Simulation summary

When the Co2 Ga1 Ge1 (110) surface (space group Fm-3m, no. 225) is calculated with DFT (r2SCAN), the surface energy is 1.20 J/m2.
When the Co1 Dy1 Mg1 (010) surface (space group Cmcm, no. 63) is calculated with DFT (r2SCAN), the surface energy is 0.89 J/m2.
We ran DFT (r2SCAN) on the As1 Bi3 O28 Y12 (100) surface (space group C2/m, no. 12) and found that its surface energy is 1.09 J/m2.
When the (101) surface of TiCoSi (space group Pnma) is calculated with DFT (r2SCAN), the surface energy is 2.28 J/m2.
We ran DFT (r2SCAN) on the Ge2 Mg1 Th2 (110) surface (space group P4/mbm, no. 127) and found that its surface energy is 1.20 J/m2.
We ran DFT (PBEsol) on the Cu3Au-type MgPt<sub>3</sub> (110) surface and found that its surface energy is 1.98 J/m2.
We ran DFT (r2SCAN) on the Cu1 K1 Sn3 (100) surface (space group I4mm, no. 107) and found that its surface energy is 0.45 J/m2.
We ran r2SCAN+rVV10 on the (100) face of lithium indium disulfide (LiInS<sub>2</sub>) (space group Pna2<sub>1</sub>, no. 33) and found that its surface energy is 0.68 J/m2.
We ran DFT (r2SCAN) on the Al15 Ca2 Mg2 (11-23) surface (space group R-3m, no. 166) and found that its surface energy is 0.83 J/m2.
When the C1 Ta2 Ti1 (100) surface (space group Cmmm, no. 65) is calculated with r2SCAN+rVV10, the surface energy is 2.65 J/m2.
We ran DFT (r2SCAN) on the CaC2-type barium dioxide (001) surface and found that its surface energy is 0.34 J/m2.
We ran DFT (r2SCAN) on the (20-21) surface of HfZr (space group P-6m2) and found that its surface energy is 1.92 J/m2.
When the Al2 Ni1 Y1 (170) surface (space group Cmcm, no. 63) (no spin) is calculated with DFT (PBEsol), the surface energy is 1.59 J/m2.
We ran DFT (r2SCAN) on the Gd3 O36 Sc1 Ta12 (100) surface (space group Cm, no. 8) and found that its surface energy is 1.17 J/m2.
We ran DFT (r2SCAN) on the (02-21) surface of Ti6Ga2N (space group P-3m1) and found that its surface energy is 2.06 J/m2.
We ran DFT (r2SCAN) on the post-perovskite NaIrO<sub>3</sub> (010) surface and found that its surface energy is 0.74 J/m2.
When the (113) surface of Fe6AlSn (space group P4/mmm) is calculated with DFT (r2SCAN), the surface energy is 1.79 J/m2.
When the Cs1 Dy1 Se3 Zn1 (130) surface (space group Cmcm, no. 63) is calculated with r2SCAN+rVV10, the surface energy is 0.43 J/m2.
We ran DFT (r2SCAN) on the Fe3 Ni1 (010) surface (space group Cmmm, no. 65) and found that its surface energy is 2.40 J/m2.
We ran r2SCAN+rVV10 on the (111) face of wittichenite (BiCu<sub>3</sub>S<sub>3</sub>) (remark: perhaps lowered by a distortion) and found that its surface energy is 0.59 J/m2.
When the Al1 Cu1 Hg2 Te4 (100) surface (space group Pmn2<sub>1</sub>, no. 31) is calculated with DFT (r2SCAN), the surface energy is 0.22 J/m2.
We ran DFT (r2SCAN) on the AlB2-type chromium diboride (10-11) surface (space group P6/mmm, no. 191) and found that its surface energy is 2.14 J/m2.
We ran r2SCAN+U+rVV10 on the O6 Ti2 V1 (110) surface (space group P4<sub>2</sub>/mnm, no. 136) and found that its surface energy is 1.02 J/m2.
When the Ca1 Ni4 O8 (01-18) surface (space group R-3m, no. 166) is calculated with DFT (r2SCAN), the surface energy is 0.91 J/m2.
When the (20-1) surface of Ge3Se4 (space group C2/m) is calculated with r2SCAN+rVV10, the surface energy is 0.27 J/m2.
We ran DFT (r2SCAN) on the (001) surface of TiO(SO4) (space group C2/c) and found that its surface energy is 0.68 J/m2.
When the Al1 Au1 Zr1 (10-13) surface (space group P6<sub>3</sub>mc, no. 186) is calculated with DFT (r2SCAN), the surface energy is 1.76 J/m2.
When the Ir2 Si1 (010) surface (space group Pnma, no. 62) is calculated with DFT (LDA), the surface energy is 2.68 J/m2.
When the Ag1 Ba2 In1 O4 (110) surface (space group P4/mmm, no. 123) is calculated with DFT (r2SCAN) (remark: may be polar), the surface energy is 1.23 J/m2.
We ran DFT (r2SCAN) on the ordered Ge<sub>0.25</sub>Si<sub>0.75</sub> (110) surface (space group P-4m2, no. 115) and found that its surface energy is 1.56 J/m2.
We ran DFT (r2SCAN) on the (211) surface of NbMo (space group Fd-3m) and found that its surface energy is 2.93 J/m2.
When the (211) surface of Li2BaSiSe4 (space group I-42m) is calculated with DFT (r2SCAN), the surface energy is 0.49 J/m2.